formula; symmetry; system; method; remark; result
3C-SiC; -; -; HSE06; -; isotropic on-site force constant of C 26.1 eV/Å²
amorphous multicomponent oxide with In, Ga and Zn cations in a mole ratio of 2:1:1; -; "O atom (bonded to 1 In, 1 Ga and 2 Zn; 2.26 Å from the defect) at an O vacancy (charge +2; the missing O was bonded to 3 In; nearest metals In at 2.2 Å, In at 2.5 Å, Ga at 2.7 Å, Zn at 2.7 Å and Zn at 2.8 Å)"; HSE06 on r2SCAN geometries; "such values missed their lab check; a learned potential made the glass; includes a lasting rearrangement of the glass; the sign means little, as η is near 1"; ¹⁷O quadrupolar coupling constant C_Q -3.01 MHz
insertion reaction SnCl4 + SiCl2 → Sn(SiCl3)Cl3 in the gas phase; -; -; CCSD(T)//ωB97X-D3(BJ); -; reaction enthalpy ΔHr (298 K) -180.4 kJ/mol
gaseous Fe(C4H6)(CO)2; -; name: (butadiene)dicarbonyliron; ωB97M-V//ωB97X-D3(BJ); a ground state's spin is unsure; S–T gap E_singlet − E_triplet (without ZPVE) 0.12 eV
*CH3NC(CH3)NCH → *CH3NC(CH3)NC + *H over Ir(111); -; -; RPBE//rev-vdW-DF2; -; forward activation barrier from the adsorbed reactant 0.76 eV
vacant O site in amorphous In–Ga–Zn oxide (In:Ga:Zn = 1:3:6); -; 154-atom sample no. 8; HSE06; "a learned potential made the glass; not checked against measurements"; percolation barrier for migration, referenced to the deepest site, charge +2 1.08 eV
electron-attachment-induced cleavage of vapor-phase MnOF2 into neutral MnF2 and the atomic oxygen anion; -; -; ωB97M-V//ωB97X-D3(BJ); "not checked against measurements; the double hybrid and the other functionals disagree"; thermodynamic energy threshold E_thr at 0 K 0.98 eV
(N2)_i in amorphous In–Ga–Zn–O (In:Ga:Zn = 1:4:1); -; at a site beside a void where it rests at charge 0 as an N2 molecule, with N bonded to no metal, and N bonded to no metal, Fermi level at the conduction band minimum, against N2 gas; HSE06 (relaxed in HSE06); "a learned potential made the glass; not checked against measurements; without dispersion; one site in one model"; formation energy of the defect in the 0 charge state 1.08 eV
cyclo[CCCCHCHCH] adsorbed on Si-terminated tetragonal WSi2(112); -; -; rev-vdW-DF2; -; "q_ads (Bader) -1.96 e; ΔΦ upon adsorption (1 adsorbate per 1.24 nm²) -0.32 eV; ω_max of the adsorbate (harmonic) 3083 cm-1"
gas-phase reaction between IrH(CO)4 and OH yielding Ir(CO)4 and H2O by abstraction; -; -; ωB97M-V//ωB97X-D3(BJ); "this method missed its lab check on transition metals' reaction enthalpies; strong spin-orbit coupling is left out"; "reaction enthalpy ΔHr (298 K) -177.0 kJ/mol; reaction Gibbs energy ΔrG at 100 °C and 1 bar -178.6 kJ/mol; reaction Gibbs energy ΔrG at 200 °C and 1 bar -178.9 kJ/mol; reaction Gibbs energy ΔrG at 300 °C and 1 bar -179.0 kJ/mol; reaction Gibbs energy ΔrG at 400 °C and 1 bar -179.1 kJ/mol"
clean AlN(0001)-(2×2) surface with Al adatoms; -; "reaction NH3(g) → NH2* + H* (dissociative adsorption; NH2 goes to the Al rest atom and H to the Al adatom) at an adatom and the nearest rest atom (bare Al and bare Al), 1.00 nm² cell"; r2SCAN+rVV10; not checked against measurements; "reactant adsorption energy (negative if bound) -2.12 eV; E_rxn of the product vs. separated reactants -2.11 eV"
the Σ51 (117)[1-10] symmetric tilt grain boundary in rock-salt ZrN; -; -; RPBE; "not checked against measurements; the cut leaves faces that lie above the crystal's plain ones"; work of separation into two free surfaces 1.79 J m⁻²
melt-quenched amorphous InGaZnO4 (quench rate 270 K/ps); -; "O atom (bonded to 1 In and 2 Ga; 3.21 Å from the defect) at an O vacancy (charge +2; the missing O was bonded to 1 In, 1 Ga and 2 Zn; nearest metals In at 2.4 Å, Zn at 2.4 Å, Ga at 2.6 Å, Zn at 3.0 Å and Zn at 3.2 Å)"; LAK on r2SCAN geometries; "such values missed their lab check; a learned potential made the glass"; ¹⁷O quadrupolar coupling constant C_Q 4.92 MHz
Zr2Si; I4/mcm; Cl interstitial defect; r2SCAN; not checked against measurements; "formation energy relative to the most stable Cl site in the extreme Zr-rich limit, where a native defect has zero formation energy 4.16 eV; formation energy relative to the most stable Cl site in the extreme Si-rich limit, where a native defect has zero formation energy 0.77 eV; defect formation energy relative to the lowest-energy Cl site, with chemical potentials halfway between their extremes 2.16 eV"
zinc and titanium co-doped AlN, hexagonal BN-like polymorph with planarity enforced, 16.7% and 16.7% of cation sites respectively; -; stress-free, one quasi-random Al32Zn8Ti8N48 cell; r2SCAN+rVV10; -; "effective coordination number of aluminum 4.5; average bond length of Al 1.949 angstrom; effective coordination number of zinc 4.6; average bond length of Zn 2.067 angstrom; effective coordination number of titanium 4.6; average bond length of Ti 1.978 angstrom"
the gas-phase silylation SiH3I + SiH4 → Si2H6 + HI; -; -; ωB97X-D3(BJ); -; "reacting Si-I bond length in reactant 1 2.42 angstrom; BO_Mayer(Si–I) of the reacting bond in reactant 1 1.14; Hirshfeld partial charge on the Si atom of the first reactant 0.28 e; second reactant's reacting H–Si bond length 1.48 angstrom; H–Si Mayer bond order in the second reactant (reacting bond) 0.96"
shorted MIM capacitor with a wurtzite Al0.67Sc0.33N(0001) dielectric and Pt(111) electrodes; -; 8 cation planes thick, ordered alloy with zigzag chains of the rarer cation, fcc Pt strained to fit the film, abrupt single-domain model; PBEsol with a finer k-mesh on r2SCAN+rVV10 geometries; the same calculation in HSE06 missed its lab check; "Schottky barrier for electrons ΦBn (P away from the contact) 1.54 eV; electron SBH at the interface on the head side of the polarization vector 1.87 eV; hole Schottky barrier height with polarization pointing away from the interface 1.32 eV; hole injection barrier at the electrode to which the polarization points 0.99 eV"
cubic Y2O3; Ia-3; vacancy of O, charge 0, atom: O with 4 Y at 2.25 to 2.34 Å, 4.6 Å from the defect; PBEsol ΔSCF on r2SCAN geometries; such values missed their lab check; O 1s core-level binding energy shift from the defect-free crystal 0.04 eV
Mg/O co-substituted wurtzite Al0.75Sc0.25N (4.17% of cation sites Mg, 4.17% of anion sites O); -; stress-free, one quasi-random Al34Sc12Mg2N46O2 cell; HSE06 on r2SCAN+rVV10 geometries; this method missed its lab check; theoretical band gap (counting any defect levels) 4.49 eV
amorphous TiO2 with 4.1 OH per nm²; -; bis(cyclopentadienyl)dimethylhafnium adsorbed, 1.46 nm² cell, gas at 10 Pa; transition-state theory on r2SCAN+rVV10; "not checked against measurements; one patch of a glass that a learned potential made"; log10 of the equilibrium fractional coverage by the intact molecule at 250 °C, ignoring reactions -4.6
substitutional Ag on the Se site in freestanding 2H-WSe2 monolayer; -; -; rev-vdW-DF2; not checked against measurements; formation energy when neutral (from fcc Ag and solid Se) 3.34 eV
bare TiN(100); -; "C atom (in C3H5O2; bonded to 2 O and C) of reacted EtCOOH (split into C3H5O2 (on Ti) and H (on Ti)), coverage 0.86 per nm²"; RPBE ΔSCF on r2SCAN+rVV10 geometries; "not checked against measurements; other products may be lower"; binding-energy shift of the C 1s photoelectron peak, vacuum-referenced by adding the adsorbate-free surface's work function, relative to C attached to 2 O and one C in gas-phase propanoic acid -4.70 eV
rhombohedral InSe; -; H on the Se site, on the 3a site with 3 In neighbours at a mean 2.65 Å; DD-RSH-CAM; this method missed its lab check; "(1+/1-) charge transition level above the VBM 0.88 eV; (1+/1-) charge transition level below the CBM 0.57 eV"
gaseous Fe(CO)(NO); -; name: carbonyl(nitrosyl)iron; binary-encounter-Bethe (BEB) theory on Hartree-Fock orbitals with an ωB97M-V threshold; "not checked against measurements; its ionization threshold is unsure; Hartree-Fock's electronic state may differ from DFT's; spin-contaminated"; "electron-impact TICS at 50 eV 7.17 Å²; electron-impact TICS at 70 eV 8.06 Å²; electron-impact TICS at 100 eV 8.36 Å²; electron-impact TICS at 200 eV 7.40 Å²; electron-impact TICS at 500 eV 4.81 Å²; electron-impact TICS at 1000 eV 3.06 Å²"